Computed values

Cs3NaAuI2Cl (space group Pm) | AK13 (remark: doubtful) | mean electron effective mass: 3.58 electron masses